crystal; symmetry; system; theory; result
rhombohedral KPtGa4Ge2; R-3m, No. 166; -; r²SCAN+rVV10; calculated band gap 0.00 eV
orthorhombic Sr2Ca2YbC3P2; Pnma, No. 62; -; r2SCAN meta-GGA; volume 20.3 Å³ per atom
cubic BeGe; P2_13, No. 198; -; r2SCAN meta-GGA; volume 13.5 Å³ per atom
trigonal LiCuGa2O4; P-3m1, No. 164; -; r2SCAN meta-GGA; "shear modulus 72 GPa; Young's modulus 187 GPa"
cubic Sc3NbO; Pm-3m, No. 221; -; r2SCAN meta-GGA; net moment 0.21 μB per atom
Ruddlesden-Popper Ba2ZrO4; -; start: r²SCAN; GW (G0W0 from r²SCAN); calculated band gap 5.20 eV
monoclinic InGa5S6; Cm, No. 8; -; HSE06 hybrid DFT; calculated band gap 2.58 eV
Ti2V8Cd2Al4C5; P-3m1; -; r2SCAN meta-GGA; "density 5.56 g/cm³; energy above competing phases 18 meV/atom; cohesive energy 5.38 eV/atom; states at Fermi level 0.48 per eV per atom"